Calculated properties

## otherwise uncovered (110) GaAs at a lateral lattice strain of −3.0%, reaction CH3* + H* → CH4(g) (recombinative desorption) at two bonded surface atoms (Ga-CH3 and As-H), 1.27 nm² cell
RPBE//r2SCAN+rVV10 results
remark: r2SCAN+rVV10 missed its lab check on barriers; a higher saddle may lie on the way
activation barrier: 1.43 eV
reverse barrier height with respect to the products in their adsorbed state: 2.08 eV

## amorphous indium gallium zinc oxide with an atomic ratio of In:Ga:Zn = 2:1:3, In atom (with a share of the trapped electrons; neighbours O at 2.12, 2.14, 2.14 and 2.25 Å; nearest metal In at 3.18 Å; 2.01 Å from the defect) at an O vacancy (charge 0; the missing O was bonded to 3 In; nearest metals In at 1.9 Å, In at 2.0 Å, In at 2.6 Å, Ga at 2.7 Å and Ga at 3.2 Å)
LAK on r2SCAN geometries results
remark: such values missed their lab check, which had only other elements; a learned potential made the glass; the sign means little, as η is near 1
¹¹⁵In quadrupolar coupling constant C_Q: 83 MHz
EFG tensor asymmetry: 0.73

## amorphous Ga-Zn oxide (Ga:Zn = 1:2), Zn atom (bonded to 4 O at 1.93 to 2.09 Å) (the higher in coupling of 2 such), defect-free, quenched sample 7
HSE06 on r2SCAN geometries results
remark: such values missed their lab check; a learned potential made the glass
⁶⁷Zn quadrupolar coupling constant C_Q: 16.6 MHz

## bixbyite In2O3 [Ia-3], Mo on In's site next to a vacancy of In, charge +1, spin 1/2, on the In site with 6 O at a mean 2.18 Å and the In site with 6 O at a mean 2.19 Å, about C1 symmetry, nucleus: In with 6 O at 2.07 to 2.30 Å, 2.3 Å from the atom with the most spin
hybrid DFT (HSE06) results
remark: this charge is never the stable one; the isotropic part lacks core polarization
isotropic hyperfine coupling constant a$_{iso}$ for ¹¹⁵In: -147 MHz
¹¹⁵In anisotropic HF coupling A$_{aniso}$ (A∥ = A$_{iso}$ + 2A_aniso): -1.83 MHz

## interfacial N dangling bond backed by two Si and one Ga, with H added, in Si$_{3}$N$_{4}$ on the polar faces of Al$_{0.25}$Ga$_{0.75}$N, 1.3 Å into the amorphous Si3N4 from interface 1, the metal face, (0001), of Al0.25Ga0.75N against Si3N4
hybrid DFT (HSE06) results
remark: one site in one model; a lower structure may be missing; not checked against measurements
energy gained by binding H, relative to interstitial H 5.7 Å into a-Si$_{3}$N$_{4}$, for E$_{F}$ at the centre of the Al$_{0.25}$Ga$_{0.75}$N gap: 1.36 eV

## AlN, Mn$_{Al}$, net spin 3 μB at charge +1 and 4 μB at charge 0
DD-r2SCAN + one-dimensional multiphonon theory with HSE06 coupling results
remark: from an extrapolated curve; other routes probably dominate; such values missed their lab check badly, and real capture can be far faster
direct NMP hole capture cross section, 300 K, charge state 0: 4.9e-20 cm²

## hafnon (HfSiO$_{4}$), (Si$_{Hf}$–V$_{O}$) defect complex, charge +1, spin 1/2, about Cs symmetry, nucleus: Si with 5 O at 1.69 to 1.98 Å and 1 Si at 2.54 Å, part of the defect, 4.28 Å from the atom with the most spin
r2SCAN on HSE06 geometries results
remark: this charge is never the stable one
net unpaired spin inside the atomic Voronoi polyhedron: 0.008 electrons

## clean (110) surface of tungsten, surface W atom (bonded to 10 W, and to 2 Cl of the adsorbate; 0.1 Å above the adsorbate-free surface's top heavy atom) beside the adsorbed product of the step TiCl2* → TiCl* + Cl* (earlier: TiCl4 dissociates at its bond to Cl, then the fragment gives Cl to the face), coverage 0.88 per nm²
PBEsol ΔSCF on r2SCAN+rVV10 geometries results
remark: its lab check passed, but had no case like this; the product may have lower forms
W 4f7/2 core-level binding energy (CLBE, Fermi-level reference, aligned to one measured peak): 31.38 eV
ΔBE(W 4f7/2) vs. the substrate peak: -0.01 eV

## hexagonal SiC [P6$_{3}$mc], Ni substituting for Si at the C-core vacancy-type Frank partial dislocation, 4H polytype, Burgers vector 1/4[0001], line along ⟨11-20⟩, fault plane (0001), lowest core structure found, one defect per 12.3 Å of line
HSE06 on r2SCAN geometries results
remark: not checked against measurements; an electronic state is unsure
charge transition level ε(-1/-2) in the bulk, relative to the VBM: 2.28 eV

## shorted capacitor of polar (Pca21) Hf0.5Zr0.5O2 (001) on Ti-ended TiN(111) and under Au(111), 8 cation planes thick, ordered alloy, rock-salt TiN and fcc Au strained to fit the film, abrupt single-domain model, polarization counted from cubic fluorite
LDA on r2SCAN+rVV10 geometries results
remark: not checked against measurements; an electrode reconstructed; such voltages were far off in lab checks, mostly with the wrong sign
built-in bias V$_{bi}$ (TE minus BE electron barrier, D = 0): 1.88 V

## ZrO$_{2}$(-111) (monoclinic, clean surface), C atom (in CH3O; bonded to 3 H and O) of reacted SiMe3(OMe) (split into C3H9Si (on O) and CH3O (on Zr)), coverage 0.75 per nm²
HSE06 ΔSCF on r2SCAN+rVV10 geometries results
remark: its lab check passed, but had no case like this; other products may be lower
E$_{B}$(C 1s) (adsorbate-free surface E$_{vac}$ = 0, calibrated to one experimental line): 291.11 eV

## Sn-site Nb in free-standing 1T-SnS$_{2}$ single layer
rev-vdW-DF2 results
remark: not checked against measurements
energy of formation of the charge-neutral defect, using elemental bcc Nb and α-phase Sn as references: -1.17 eV

## Si, Ir$_{Si}$, net spin 1 μB at charge 0 and 0 μB at charge -1
hybrid DFT (HSE06) results
remark: such values missed their lab check
emission FWHM at 0 K for hole capture in charge state -1: 0.11 eV

## gas-phase ligand exchange via proton transfer Al(CH$_{3}$)$_{2}$Cl + CH$_{3}$C(O)OH → Al(CH$_{3}$C(O)O)(CH$_{3}$)$_{2}$ + HCl
transition-state theory with Eckart tunneling on PBE0-D3(BJ)//ωB97X-D3(BJ) results
remark: the same calculation in ωB97M-V missed its lab check on rates; overstated, as the saddle lies below the reactants
log10 of the bimolecular rate constant in cm³/(molecule·s) at 100 °C (high-pressure limit): -12.3
log10 of the bimolecular rate constant in cm³/(molecule·s) at 200 °C (high-pressure limit): -12.8
log10 of the bimolecular rate constant in cm³/(molecule·s) at 300 °C (high-pressure limit): -13.0
log10 of the bimolecular rate constant in cm³/(molecule·s) at 400 °C (high-pressure limit): -13.2

## diffusion of the interstitial H along the coincidence interface of RuAl(110) with N-terminated TiN(111), matched at 13:21 surface cells, rotated by 11.3°, TiN strained by 1.7% and -1.2%
DFT (r2SCAN) results
remark: this method missed its lab check; an idealized interface
segregation energy relative to the same defect in bulk RuAl (negative = favourable): -0.26 eV

## gaseous MoCp(OMe)2, name: (cyclopentadienyl)dimethoxomolybdenum
binary-encounter-Bethe (BEB) theory on Hartree-Fock orbitals with an ωB97M-V threshold results
remark: not checked against measurements; its ionization threshold is unsure
total electron-impact ionization cross section at 8 eV: 0.247 Å²